When triclinic CsRb2GaF6 (P-1, triclinic) is calculated with DFT (LDA) (remark: doubtful: it includes the strain energy of another functional's geometry), the alloy formation enthalpy from the P-1 parent compounds Rb3GaF6 and Cs3GaF6 is 20.18 meV/atom. When SrHOBr (P3m1) is calculated with DFT-r2SCAN, the volume per atom is 19.5 A^3/atom. When Ag2SiS3 (Cmc21) is calculated with MACE-MPA-0 (machine-learned potential), the volume per atom is 22.1 A^3/atom. We ran PBEsol+DMFT on tetragonal KCoO2 (P4/nmm, tetragonal) (+2% biaxial strain parallel to (001)) (remark: not the ground state) and found that its max. long-lived d moment (PM state) is 3.672 μ_B and its maximum equal-time d-shell moment is 3.709 μ_B. We ran r2SCAN+SOC on YScAg4 (Cmmm) and found that its density of electronic states g(E) within roughly 0.2 eV on either side of the Fermi level is 0.383 states/eV per atom. When monoclinic SnFBr (C2/m, monoclinic) (under 8 GPa pressure) is calculated with r2SCAN+rVV10, the calculated min. direct gap is 2.070 eV. We ran DFT-HSE06 on tetragonal Hf3Cu (P4/mmm, tetragonal) and found that its calculated band gap is 0.00 eV. When Cd2HgZnS4 (P3m1) is calculated with rMS-RPBEl, the heat of formation is -0.44 eV per atom.